DFT results

According to ωB97M(2)//PBE0-D3(BJ), the gas-phase reaction Zr(N(CH3)2)4 → Zr(CH3NCH2)(N(CH3)2)2 + HN(CH3)2 (remark: not checked against measurements) has a reaction enthalpy ΔrH at T = 298 K of 230.6 kJ/mol.
At the PBE0-D3(BJ) level, the gas-phase reaction Zr(CH3O)(MeCp)2(CH3) → Zr(MeCp)2(CH3) + CH3O (remark: not checked against measurements) shows a reaction enthalpy ΔrH at T = 298 K of 403.1 kJ/mol and a ΔS_reaction (T = 298 K, P = 1 bar) of 185 J/(mol K).
At the ωB97M-V//ωB97X-D3(BJ) level, gas-phase ligand exchange between ScBr3 and Al(CH3)2Cl to form ScBr2Cl and Al(CH3)2Br (remark: not checked against measurements) shows an enthalpy change of the reaction at 298 K of 1.1 kJ/mol, a molar Gibbs energy change on reaction at 100 °C and a pressure of 1 bar of -2.8 kJ/mol, a molar Gibbs energy change on reaction at 200 °C and a pressure of 1 bar of -3.9 kJ/mol, a molar Gibbs energy change on reaction at 300 °C and a pressure of 1 bar of -5.1 kJ/mol and a molar Gibbs energy change on reaction at 400 °C and a pressure of 1 bar of -6.3 kJ/mol.
According to ωB97M-V//PBE0-D3(BJ), the gas-phase reaction Bi(NEt2)3 + H2O → Bi(NEt2)2(OH) + HNEt2 (remark: not checked against measurements) has a reaction enthalpy ΔHr at T = 298 K of -29.7 kJ/mol, a reaction free energy at 298 K and 1 bar of -43 kJ/mol, a reaction free energy at 500 K and 1 bar of -54 kJ/mol and a reaction free energy at 700 K and 1 bar of -64 kJ/mol.
At the CCSD(T)//PBE0-D3(BJ) level, the gas-phase reaction AlBrI2 → AlBrI + I (remark: not checked against measurements) shows a reaction enthalpy ΔrH at T = 298 K of 326.7 kJ/mol.
At the ωB97M-V//PBE0-D3(BJ) level, the gas-phase reaction ZnH2 → Zn + H2 (remark: not checked against measurements) shows a reaction enthalpy ΔHr at T = 298 K of -6.3 kJ/mol, a reaction free energy at 298 K and 1 bar of -33 kJ/mol, a reaction free energy at 500 K and 1 bar of -52 kJ/mol and a reaction free energy at 700 K and 1 bar of -72 kJ/mol.
At the ωB97M-V//PBE0-D3(BJ) level, the gas-phase reaction MoCl4(thf)2 + H2 → MoHCl3(thf)2 + HCl (thf: tetrahydrofuran) (remark: not checked against measurements) shows a reaction enthalpy ΔHr at T = 298 K of 107.3 kJ/mol, a reaction free energy at 298 K and 1 bar of 93 kJ/mol, a reaction free energy at 500 K and 1 bar of 84 kJ/mol and a reaction free energy at 700 K and 1 bar of 77 kJ/mol.
At the ωB97M-V//ωB97X-D3(BJ) level, the oxidative addition reaction W(CO)5 + N2H4 → W(NH2)2(CO)5 in the gas phase (remark: this method missed its lab check on transition metals' reaction enthalpies; a species has a lower, rearranged form) shows an enthalpy change of the reaction at 298 K of -122.9 kJ/mol, a molar Gibbs energy change on reaction at 100 °C and a pressure of 1 bar of -63.8 kJ/mol, a molar Gibbs energy change on reaction at 200 °C and a pressure of 1 bar of -48.4 kJ/mol, a molar Gibbs energy change on reaction at 300 °C and a pressure of 1 bar of -33.5 kJ/mol and a molar Gibbs energy change on reaction at 400 °C and a pressure of 1 bar of -19.0 kJ/mol.
According to PBE0-D3(BJ), the gas-phase reaction MoO2(tBu-amd)2 + NH3 → MoO2(NH2)(tBu-amd) + HtBu-amd (tBu-amd: N,N'-di-tert-butylacetamidinato) (remark: not checked against measurements) has a reaction enthalpy ΔHr at T = 298 K of 20.4 kJ/mol and an entropy of reaction, ΔS_rxn (T = 298 K, P = 1 bar) of 82 J/(mol K).
At the ωB97M-V//PBE0-D3(BJ) level, the gas-phase reaction Ti(nPr)4 → TiH(nPr)3 + propene (remark: not checked against measurements) shows a reaction enthalpy ΔHr at T = 298 K of 118.4 kJ/mol, a reaction free energy at 298 K and 1 bar of 68 kJ/mol, a reaction free energy at 500 K and 1 bar of 32 kJ/mol and a reaction free energy at 700 K and 1 bar of -4 kJ/mol.
According to ωB97M(2)//PBE0-D3(BJ), the gas-phase reaction Nb(NtBu)H(NEt2)2 → Nb(NtBu)(NEt2) + HNEt2 (remark: not checked against measurements; a ground state's spin is unsure) has a reaction enthalpy ΔHr at T = 298 K of 318.6 kJ/mol.
At the PBE0-D3(BJ) level, the gas-phase reaction NbMe5 + H2O → NbMe4(OH) + CH4 (remark: not checked against measurements) shows a reaction enthalpy ΔHr at T = 298 K of -156.3 kJ/mol and an entropy of reaction, ΔS_rxn (T = 298 K, P = 1 bar) of -3 J/(mol K).
At the ωB97M(2)//PBE0-D3(BJ) level, the gas-phase reaction CH2CHCHCHCCH → CH2CCHCHCCH + H shows a reaction enthalpy ΔrH at T = 298 K of 404.8 kJ/mol.
According to ωB97M-V//PBE0-D3(BJ), the gas-phase reaction Zr(N(CH3)2)3Cp → Zr(CH3NCH2)(N(CH3)2)Cp + HN(CH3)2 (remark: not checked against measurements) has a reaction enthalpy ΔrH at T = 298 K of 202.9 kJ/mol.
According to r2SCAN-D4//PBE0-D3(BJ), the gas-phase reaction SiH2I2 → SiI2 + H2 (remark: not checked against measurements) has a reaction enthalpy ΔrH at T = 298 K of 140.8 kJ/mol.
At the CCSD(T)//PBE0-D3(BJ) level, the gas-phase reaction SiH3Cl → SiH3 + Cl (remark: not checked against measurements) shows a reaction enthalpy ΔrH at T = 298 K of 447.8 kJ/mol.